Calculated properties

Task: estimate the PET-OMat-S (machine-learned potential) result for In2Al4N3P3 (P3m1).
Answer: volume 17 Å³ per atom

Task: estimate the TM result for Ta5Nb3N8 (Amm2, No. 38).
Answer: volume 11 Å³ per atom

Task: estimate the PBEsol result for Fe3GeO4 (I-42m, No. 121) (remark: not the ground state).
Answer: volume 13 Å³ per atom

Q: What does CHGNet 0.3.0 (machine-learned potential) give for Hf4CoP (P4/mcc, No. 124) (-2.25% axial strain in the [001] direction)?
A: The volume is 18 Å³ per atom.